Simulation summary

Formula, Space group, Method, Shear modulus [GPa], Young's modulus [GPa]
La5Cu3GaSi4BrF, R3m, r2SCAN+rVV10, 35, 91
HK5La4O8, "P-1, no. 2", r2SCAN meta-GGA, 33, 83